With GGA-PBEsol, we obtain for Al2NP [Pmc21] a longitudinal wave speed c<sub>L</sub> in a polycrystal of 8.737 km s⁻¹, a transverse wave speed c<sub>T</sub> in a polycrystalline solid of 4.782 km s⁻¹ and a θ<sub>D</sub> from elastic constants of 647.7 K.
Calculations on InGa3PSbAs2 [Pmm2] with PET-MAD-S 1.6 (machine-learned potential) yield a longitudinal wave speed c<sub>L</sub> in a polycrystal of 4.522 km s⁻¹, a transverse wave speed c<sub>T</sub> in a polycrystalline solid of 2.599 km s⁻¹ and a θ<sub>D</sub> from elastic constants of 294.2 K.
Calculations on ordered RbKSe<sub>0.75</sub>S<sub>0.25</sub> [Pm] with GGA-PBEsol yield a longitudinal wave speed c<sub>L</sub> in a polycrystal of 3.128 km s⁻¹, a transverse wave speed c<sub>T</sub> in a polycrystalline solid of 1.716 km s⁻¹ and a θ<sub>D</sub> from elastic constants of 175.6 K.
Calculations on HfAuGa [F-43m] with PET-OMat-S (machine-learned potential) yield a longitudinal wave speed c<sub>L</sub> in a polycrystal of 3.967 km s⁻¹, a transverse wave speed c<sub>T</sub> in a polycrystalline solid of 2.026 km s⁻¹ and a θ<sub>D</sub> from elastic constants of 246.9 K.
With GGA-PBEsol, we obtain for NbRuMo4 [Cmmm] a longitudinal wave speed c<sub>L</sub> in a polycrystal of 6.303 km s⁻¹, a transverse wave speed c<sub>T</sub> in a polycrystalline solid of 3.245 km s⁻¹ and a θ<sub>D</sub> from elastic constants of 435.3 K.
With SevenNet-l3i5 (machine-learned potential), we obtain for HfIrCo<sub>4</sub> [F-43m] a longitudinal wave speed c<sub>L</sub> in a polycrystal of 4.694 km s⁻¹, a transverse wave speed c<sub>T</sub> in a polycrystalline solid of 2.412 km s⁻¹ and a θ<sub>D</sub> from elastic constants of 342.3 K.
Calculations on Nb3Ru6In2Ga [Immm] with GGA-PBEsol yield a longitudinal wave speed c<sub>L</sub> in a polycrystal of 5.988 km s⁻¹, a transverse wave speed c<sub>T</sub> in a polycrystalline solid of 3.186 km s⁻¹ and a θ<sub>D</sub> from elastic constants of 427.5 K.
Calculations on MoRh [P4/mmm] with r2SCAN meta-GGA yield a longitudinal wave speed c<sub>L</sub> in a polycrystal of 6.608 km s⁻¹, a transverse wave speed c<sub>T</sub> in a polycrystalline solid of 3.682 km s⁻¹ and a θ<sub>D</sub> from elastic constants of 500.1 K.
Calculations on K4Pd2S5O [Cm] with GGA-PBEsol yield a longitudinal wave speed c<sub>L</sub> in a polycrystal of 3.809 km s⁻¹, a transverse wave speed c<sub>T</sub> in a polycrystalline solid of 1.788 km s⁻¹ and a θ<sub>D</sub> from elastic constants of 216.5 K.
With HSE06 hybrid DFT, we obtain for Fe4AlGa3Ge4 [I4mm] a longitudinal wave speed c<sub>L</sub> in a polycrystal of 6.153 km s⁻¹, a transverse wave speed c<sub>T</sub> in a polycrystalline solid of 3.635 km s⁻¹ and a θ<sub>D</sub> from elastic constants of 497.1 K.
With GGA-PBEsol, we obtain for Rh<sub>4</sub>NiPtAl<sub>6</sub> [I4/mmm] a longitudinal wave speed c<sub>L</sub> in a polycrystal of 5.619 km s⁻¹, a transverse wave speed c<sub>T</sub> in a polycrystalline solid of 2.519 km s⁻¹ and a θ<sub>D</sub> from elastic constants of 358.4 K.
Calculations on ordered Sc<sub>3</sub>Sn<sub>0.5</sub>Si<sub>0.5</sub>O [Fm-3m] with WC yield a longitudinal wave speed c<sub>L</sub> in a polycrystal of 6.143 km s⁻¹, a transverse wave speed c<sub>T</sub> in a polycrystalline solid of 3.103 km s⁻¹ and a θ<sub>D</sub> from elastic constants of 407.4 K.